DFT results

compound; symmetry; theory; result
PdGeTe; Pca21; r2SCAN meta-GGA; average volume per atom 21.2 Å³ per atom
La3N2Cl3; Cmcm; r2SCAN+rVV10; "Cl 3p PDOS per atom integrated over occupied states 5.4; band center ε_3p − E_VBM of occupied Cl states -4.10 eV"
YCuAu4Ga2; R-3m; r2SCAN meta-GGA; "C11 181 GPa; C12 100 GPa; C13 86.5 GPa; C33 116 GPa; C44 23.8 GPa; C14 -16.3 GPa"
C15H15BrN2O3; P-1; r2SCAN+rVV10; average volume per atom 9.4 Å³ per atom